DFT results

r²SCAN shifted to the HSE06 gap gives GdP5 (P21/m) a computed onset–gap separation (E_onset − E_gap) of 0.74 eV, a direct absorption edge (α = 10 μm⁻¹) of 2.23 eV, a direct-transition absorption coefficient α(589 nm) of 8.2 per μm and an ideal solar cell efficiency η (thickness L = 0.5 μm, direct absorption) of 10.6 %.
r²SCAN predicts that HfNiP (P63/mmc, No. 194) has a perceptual lightness L* of 70, a CIELAB a* of 0.00, a CIELAB b* of -1 and a C* (CIELAB color) of 1.
r²SCAN gives MgRu2Ge2 (P4/mbm, No. 127) a magnitude of e²qQ/h at the Ru site of 19.9 MHz, a highest nuclear quadrupole resonance frequency of ruthenium of 5.49 MHz, an electric field gradient Vzz at Ge of -5.92 ×10²¹ V/m², an EFG asymmetry (Ge) of 0.76, a magnitude of e²qQ/h at the Ge site of 28.1 MHz and a highest nuclear quadrupole resonance frequency of germanium of 4.45 MHz.
r²SCAN gives Sc4GeSe3 (Cmmm, No. 65) a shortest Sc–Ge bond length of 2.65 Å and a shortest Sc–Se bond length of 2.74 Å.
r²SCAN gives Dy2Pd2Cd (P4/mbm, No. 127) an average Bader charge of Dy of 1.56 e, an average Bader charge of Pd of -1.34 e and an average Bader charge of Cd of -0.45 e.
r²SCAN gives ZrPdIn (P63/mmc, No. 194) a hyperbolic window width of 0.00 eV and an average interband ε₂ between 800 and 2500 nm of 29.
r²SCAN predicts that Ag2P2O7 (C2/c) has an electron mass 23° off the [101] direction of 1.9 mₑ, an electron mass 3° off the [10−1] direction of 4.2 mₑ and an effective electron mass in the b direction of 12 mₑ.
r²SCAN+rVV10 predicts that LaZnAsSe (R-3m, No. 166) has a magnitude of e²qQ/h at the Zn site of 2.85 MHz, a highest nuclear quadrupole resonance frequency of zinc of 0.855 MHz, an electric field gradient Vzz at As of -6.68 ×10²¹ V/m², an EFG asymmetry (As) of 0.00, a magnitude of e²qQ/h at the As site of 50.2 MHz and a highest nuclear quadrupole resonance frequency of arsenic of 25.1 MHz.
r²SCAN+rVV10 gives NaGa3Te5 (R32, No. 155) a formation energy of -0.6 eV per atom.
r²SCAN+SOC gives C18H18N4O6 (P1, No. 1) a magnitude of the valence-band spin splitting of 0.00 meV and a spin splitting ΔCB of 0.00 meV.
r²SCAN gives CoInSn (Fddd) a formation energy of 0.1 eV per atom.
r²SCAN predicts that Fe2PtCu (Pmmn, No. 59) has a 3d orbital population per Fe atom (occupied states) of 6.7, a barycentre of the filled part of the Fe 3d band referenced to the Fermi energy of -2.90 eV, a 5d orbital population per Pt atom (occupied states) of 9.1, a barycentre of the filled part of the Pt 5d band referenced to the Fermi energy of -3.96 eV, a 3d orbital population per Cu atom (occupied states) of 9.7 and a barycentre of the filled part of the Cu 3d band referenced to the Fermi energy of -3.17 eV.
r²SCAN+rVV10 predicts that Ge2TeSe (Pm, No. 6) has a density of electronic states at εF of 0.003 per eV per atom.
r²SCAN gives NiCu3 (Pmmn, No. 59) a bulk elastic modulus of 179 GPa.
r²SCAN predicts that La2AuGe (Fm-3m, No. 225) has a shortest La–Au bond length of 3.27 Å and a shortest La–Ge bond length of 3.27 Å.
r²SCAN+U shifted to the HSE06 gap gives BaLaCoNbO6 (P1, No. 1) a 589 nm refractive index for polarization 22° off the c-axis of 2.24, a principal refractive index at 589 nm (37° from a) of 2.25 and a refractive index at 589 nm in a direction 65° from the b axis of 2.27.